compound, space group, system, method, lowest optical-branch frequency at the BZ center (negative for an imaginary mode) [cm^-1]
Bi2O2Se, Immm, -, PBEsol, -56.01
Sr2Ca2Bi2S, I4/mmm, -4.5% uniaxial strain along [001], PET-MAD-S 1.6 (machine-learned potential), 39.75